Computed values

(100)-oriented BaPtGa surface (P4/nmm), 6.9 Å thick layer by r2SCAN → mean distance to the nearest neighbour 2.760 Å, distance between the film's outermost nuclei 4.951 Å, shortest distance between two atoms 2.479 Å